| Crystal | System | Method | Remark | Energy gained on binding H from an interstitial site 7.1 Å deep in the Si (positive if bound), with EF at the Si valence-band maximum [eV] | Binding energy relative to interstitial H at a depth of 7.1 Å in the Si (positive if bound) with the Fermi level at Si midgap [eV] | Binding energy relative to interstitial H at a depth of 7.1 Å in the Si (positive if bound) with the Fermi level at the Si conduction band minimum [eV] |
|---|---|---|---|---|---|---|
| near-interface S–H complex (S on the Si site) in SiO₂/Si(001) | 4.0 Å on the silicon side of interface no. 1 | DFT-r2SCAN | one site in one model; not checked against measurements | 1.61 | 1.99 | 1.92 |